Formula, Space group, Case, Theory, Result, measured
NiAs-type MgS, -, -, r2SCAN+rVV10, density 2.67 g/cm³; energy above competing phases 32 meV/atom; cohesive energy 4.11 eV/atom, "MgS (Fm-3m): cohesive energy 739 kJ/mol (heats of formation); MgS (NaCl type, Fm-3m): density 2.66 g/cm³"
CdCuRaF₇, P2₁/c, -, r2SCAN+U, free path beyond which half of the heat is carried at 300 K by the Boltzmann equation in r2SCAN+U 9.9 nm; share of the heat-carrying phonons' scattering that is by four-phonon collisions at 300 K by the Boltzmann equation in r2SCAN+U 19.6 %, -
Tl₃Th, Pm-3m, (211) surface, r²SCAN, surface energy 0.82 J/m², -
Sc₅SbSe₄, Immm, -, r2SCAN+rVV10, volume 21.2 Å³ per atom, -
FeWB, Pnma, (210) surface, r²SCAN, work function 4.94 eV, -
CaIn5O8, R-3m, (01-12) surface, r²SCAN, surface energy 0.70 J/m², -
Al3BC3, P63/mmc, -, r²SCAN, calculated band gap 2.14 eV, -
YHfN2, R-3m, -, r²SCAN, "spin polarisation of the current, negative for the minority spin 0.00 %; lowest plasma frequency of any direction 6.13 eV; highest plasma frequency of any direction 6.83 eV; resistivity times mean free path 12.1 10⁻¹⁶ Ω m²; resistivity times mean free path, along the best axis 10.7 10⁻¹⁶ Ω m²; resistivity times mean free path, along the worst axis 12.9 10⁻¹⁶ Ω m²", -